## Na4UMo4O16 [I41/a]
DFT (r2SCAN) results
V/N: 15.1 Å3/atom

## antiperovskite Ti3InC
DFT (r2SCAN) results
mass density: 5.92 g/cc
E_hull (compound itself excluded from the hull): -10 meV atom⁻¹
cohesion energy: 5.45 eV atom⁻¹
N(EF): 0.63 per eV per atom

## MgAu2Ga(11-21) [P63/mmc]
r2SCAN+rVV10 results
γ_surf: 1.27 J/m2

## Ga2TeS2 [Cc]
r2SCAN+rVV10 results
mass density: 4.51 g/cc
E_hull (compound itself excluded from the hull): 71 meV atom⁻¹
cohesion energy: 3.56 eV atom⁻¹

## K2SnO3 [Pnma]
hybrid DFT (HSE06) results
calculated band gap: 3.93 eV

## ordered ZnTe0.5S0.5(103) [I-42d]
DFT (r2SCAN) results
γ_surf: 0.51 J/m2

## Mg2InSbN4 [Pmn21], interstitial boron atom
DFT (r2SCAN) results
V(host + one B atom) − V(host): 23.6 Å^3
change in total magnetic moment of the cell on adding one B atom: 0.00 μ_B

## Pr3SeS2 [P-3m1]
r2SCAN+rVV10 results
E_form: -2.27 eV atom⁻¹

## pseudowollastonite-type SrGeO3 [C2/c]
DD-RSH-CAM with spin-orbit coupling results
calculated DD-RSH-CAM direct–fundamental gap difference Eg,dir − Eg: 0.06 eV

## NdGa [Cmcm]
r2SCAN+rVV10 results
remark: 4f levels left out
calculated band gap: 0.00 eV

## KSrBiHfO6 [F-43m]
DFT (r2SCAN) results
shear modulus G: 96 GPa
E-modulus: 238 GPa

## BaTi2O5 [C2]
the study of doping limits (r2SCAN, against HSE06's band edges) results
depth of the n-type pinning level below the bottom of the conduction band: -0.30 eV
EF − EV at the p-type doping limit: 1.43 eV